Simulation summary

## transition state for gas-phase ligand exchange between HfI₄ and SiH₂Cl₂ to give HfClI₃ and SiH₂ClI, singlet path
ωB97X-D3(BJ) results
d(Si–I) of the forming bond: 2.75 Å
Si–I Mayer bond order (forming bond): 0.62

## substitutional N on the O site in amorphous In-Zn-O (In:Zn = 2:1), at an O site originally bonded to In at 2.05 Å, In at 2.10 Å, In at 2.20 Å, In at 2.34 Å
DD-PBE0 results
remark: a learned potential made the glass; not checked against measurements, and a related check on crystals missed; a single hole may be bound too weakly; one site in one model
transition level ε(0/+1) measured down from the CBM: -0.18 eV
transition level ε(-1/0) measured down from the CBM: 0.18 eV
transition level ε(0/+1) measured from the VBM: 2.72 eV
transition level ε(-1/0) measured from the VBM: 2.36 eV

## wurtzite AlN, missing N atom, net spin 1 μB at charge 0 and 0 μB at charge -1
HISS results
remark: the spin is unsure; this method missed its lab check
transition level ε(-1/0) measured from the VBM: 5.41 eV
transition level ε(-1/0) measured down from the CBM: 1.21 eV

## RuAl [Pm-3m], dissolved Sn, rich limits set by the pure elements or spontaneous vacancies, ignoring other compounds
r2SCAN meta-GGA results
remark: this method missed its lab check; this route is in doubt
Q (V_Al mechanism, equilibrium, Ru-rich, from the most stable site): 5.57 eV
equilibrium activation energy for diffusion by the Al vacancy mechanism, relative to its most stable site (Al-rich limit): 8.62 eV

## *CH₃CH(CH₃)NC(CH₃)NC(CH₃)CH₃ + *O → *CH₃CH(CH₃)NC(CH₃)NC(CH₂)CH₃ + *OH on Cu(111)
RPBE//rev-vdW-DF2 results
remark: the top lies below the separated reactants or products
transition-state energy relative to the separately adsorbed reactants: -0.09 eV

## tetragonal GeO₂, missing O atom next to a F-for-O substitution, charge +1, atom: O with 3 Ge at 1.78 to 1.88 Å, 3.9 Å from the defect
r2SCAN meta-GGA results
ground-state partial charge on oxygen from Bader analysis: -1.31 e
shift in the QTAIM atomic charge of O from its value in the defect-free crystal: -0.02 e

## bilayer of WSSe (Se-W-S from the bottom) on MoSSe (S-Mo-Se from the bottom) in AbA CbC stacking, sites lettered from the bottom, anions in capitals, strained to a common lattice
optB86b-vdW results
remark: not checked against measurements
out-of-plane potential difference (top minus bottom, in vacuum): 54.7 mV
rigid-layer shear mode frequency: 10.2 1/cm
wavenumber of the rigid-layer breathing mode: 26.9 1/cm

## adsorbed SiH₂Br₂ on the Mo–Si-terminated t-MoSi₂(110) surface (t = tetragonal)
detailed balance with unit sticking on rev-vdW-DF2 results
remark: this method missed its lab check on binding energies; a pose with a barely broken bond is lower; some starts fell apart, so it may be short-lived
log10 of the desorption rate constant in s⁻¹ at 200 °C: -4.5
log10 of the desorption rate constant in s⁻¹ at 300 °C: -0.8
log10 of the desorption rate constant in s⁻¹ at 400 °C: 1.8

## Ru(0001) with an adatom, reaction Ru(CO)4* + CO(g) → Ru(CO)5* at the added Ru atom (originally bonded to 3 Ru), 1.57 nm² cell
RPBE//r2SCAN+rVV10 results
remark: not checked against measurements; a state may be metastable; its electronic state is in doubt
reaction energy for uptake of the ligand: -0.35 eV

## subsurface O_i in TiSi₂(111) (C54 phase, Si termination), axes a < b < c, the most weakly bound atom of an adsorbed layer of 10.3 O atoms/nm² (7 per cell), with the others left on the surface, most stable site 2.15 to 4.3 Å deep
r2SCAN+rVV10 on rescaled rev-vdW-DF2 geometries results
remark: the same calculation in rev-vdW-DF2 missed its lab check on pure metals; the clean surface is partly reconstructed; reference state: metastable, as a structure with one of the layer's atoms under the surface lies lower
ΔE relative to on-surface O: 2.34 eV

## Mo (110), bare, H2 adsorbed on a full inhibitor layer of (dimethylamino)trimethylsilane (bound by SiMe3(NMe2) → SiC5H14N* + ½ H2; 2.0 per nm²), 1.54 nm² cell
r2SCAN+rVV10 results
remark: this method missed its lab check on layers' densities and losses
adsorption energy for molecular (undissociated) adsorption, negative if favorable: -0.23 eV

## trivalent germanium defect (bonded to two Ge and one O) capped with F near the (001) Ge/SiO₂ interface, 0.6 Å into the Ge from interface 1
r2SCAN meta-GGA results
remark: one site in one model; the site was built around H, so may be tight; a lower structure may be missing; not checked against measurements
passivation energy relative to F₂ molecules (negative if exothermic) with the Fermi level at Ge midgap: -3.87 eV
defect passivation energy with HF as the reactant and 1/2 H₂ as the byproduct (Fermi energy at the center of the germanium bandgap, negative if exothermic): -1.05 eV

## amorphous In-Ga-Zn oxide (In:Ga:Zn = 3:1:2), O atom (bonded to 4 In at 2.05 to 2.56 Å), defect-free, quenched sample 3
LAK on r2SCAN geometries results
remark: such values missed their lab check; a learned potential made the glass
C_Q (e²qQ/h) of ¹⁷O: -2.50 MHz

## Co (0001), bare, reaction MoCl5 → MoCl5* (between the inhibitors) at a full inhibitor layer of acetylacetone (enol) (bound by Hacac → C5H7O2* + ½ H2; 2.7 per nm²), 1.47 nm² cell
optB88-vdW//r2SCAN+rVV10 results
remark: not checked against measurements; other bonds change too; the inhibitors move aside, over an unknown barrier
reaction energy from the separated reactants to the adsorbed products: -1.48 eV

## polar orthorhombic (Pca21) ZrO2 with Ga on 6.25% of the cation sites and compensating vacancies on 1.56% of the O sites, (001) film at +2% biaxial strain, one quasi-random Zr30Ga2O63 cell, single domain, axis 1 the long one and 3 along the polarization as counted from fluorite
DFT-LDA results
remark: not checked against measurements
elastic tensor component C11: 274 GPa
elastic tensor component C22: 356 GPa
elastic tensor component C33: 354 GPa
elastic tensor component C23: 121 GPa
elastic tensor component C13: 98 GPa
elastic tensor component C12: 90 GPa

## atomic C adlayer on Si-terminated TaSi₂(10-12), 1.53 nm² cell
rev-vdW-DF2 results
remark: the surface itself rearranges
work function for an areal density of 5.9 adsorbates per nm²: 4.85 eV
average net Bader charge on each adsorbate at 5.9 nm^-2: -1.95 e
work function for an areal density of 10.5 adsorbates per nm²: 4.53 eV
average net Bader charge on each adsorbate at 10.5 nm^-2: -2.07 e

## an O vacancy in amorphous InGaZnO4, mean over samples
HSE06 hybrid DFT results
remark: a learned potential made the glass; not checked against measurements; the RPA puts such levels lower in energy
trap depth below EC of the (+2/0) level, with the energetically preferred site taken for each charge: -0.20 eV

## fluorinated wurtzite ZnO(0001) (5.6 bridging F/nm²) after adsorption of 1.8 HF/nm², reaction HF(g) → HF(surface, split or whole), 1.08 nm² cell
r2SCAN+rVV10 results
remark: not checked against measurements; a rebuilt layer, which a real surface needn't reach; the polar slab has an unscreened field
average ΔE of reaction over the coverage range from zero to the present coverage: -1.69 eV
incremental reaction energy, averaged from 0.9 per nm² up to this coverage: -1.56 eV

## substitution of HF for H₂O in aqueous [RuF(OH)(H₂O)₄]²⁺ to form [RuF₂(H₂O)₄]²⁺
ωB97M-V/SMD//B3LYP-D4 with 12 explicit outer waters results
remark: not checked against measurements, and ωB97M-V/SMD's mean absolute error on binding constants is 1.8 log units; a structure keeps a stray imaginary mode
common logarithm of the reaction equilibrium constant at 25 °C: -1.3
ΔG° of reaction at 25 °C: 7.2 kJ/mol

## amorphous InGaO_x (In/Ga = 3/1), O atom (bonded to 3 In at 2.07 to 2.13 Å), defect-free, quenched sample 2
LAK on r2SCAN geometries results
remark: such values missed their lab check; a learned potential made the glass
C_Q (e²qQ/h) of ¹⁷O: 5.52 MHz

## gas-phase ligand exchange Cu(hfac)(vtms) + AlH3 → CuH(vtms) + AlH2(hfac), hfac: hexafluoroacetylacetonate, vtms: vinyltrimethylsilane, SiC5H12
transition-state theory with Eckart tunneling on r2SCAN-D4//ωB97X-D3(BJ) results
remark: not checked against measurements; in ωB97M-V at 300 °C it's limited by collisions, so only an upper bound; overstated, as the saddle lies below the reactants
log10 k at 100 °C (high-pressure limit, k in cm³ molecule⁻¹ s⁻¹): -9.4
log10 k at 200 °C (high-pressure limit, k in cm³ molecule⁻¹ s⁻¹): -9.3
log10 k at 300 °C (high-pressure limit, k in cm³ molecule⁻¹ s⁻¹): -9.3
log10 k at 400 °C (high-pressure limit, k in cm³ molecule⁻¹ s⁻¹): -9.2

## the gas-phase dissociative ionization e⁻ + WSCl3 → WCl3 + S⁺ + 2 e⁻
ωB97M-V//ωB97X-D3(BJ) results
remark: not checked against measurements
thermodynamic threshold (T = 0 K): 15.14 eV

## polar o-phase (Pca21) ZrO₂(001) with RuAl(110) top and bottom contacts shorted together, 8 cation planes thick, CsCl-type RuAl strained to fit the film, abrupt single-domain model, polarization counted from cubic fluorite
r2SCAN+rVV10 results
remark: not checked against measurements
bulk-normalized out-of-plane polarization at the film's midplane: 107 %

## zincblende SiGe [No. 216], Ta-for-Si substitution, an ordered alloy, charge +1
r2SCAN meta-GGA results
remark: such values missed their lab check; one k-point can split like atoms by about 0.3 eV
Ge 2p core-electron binding energy shift ΔCEBE referenced to defect-free bulk (initial-state model, mean of 2 atoms at a distance of 5.5 Å from the defect centre): 0.51 eV